{"compound": "Ba3GeP4", "space_group": "Pnma", "method": "r2SCAN+rVV10", "heat of formation [eV/atom]": -1.0}
{"compound": "TiNi9As2", "space_group": "P4/mmm", "method": "r2SCAN", "heat of formation [eV/atom]": -0.2}